Simulation summary

## monolayer CuInP2S6 in the CuInP2S6-type structure, at +1% biaxial strain, in a form with the mobile ion in the middle plane, moved towards the other metal, on the polar form's lattice
DFT (LDA) results
remark: not checked against measurements
total energy referenced to the polar configuration: 212.16 meV per 10-atom cell